Computed values

crystal & case & functional & shortest Rh–Rh bond length [Å] & maximum Rh–Rh bond length [Å] & rhodium–carbon bond distance to the adsorbate [Å] & rhodium–aluminum bond distance to the adsorbate [Å] \\
\hline
adsorbate-free Rh(111) & surface Rh atom (bonded to 9 Rh, and to C and Al of the adsorbate; 0.2 Å above the adsorbate-free surface's top heavy atom; one of 2 alike) beside intact adsorbed AlMe3, coverage = 1.01/nm2 & r²SCAN+rVV10 & 2.66 & 2.81 & 2.15 & 2.47 \\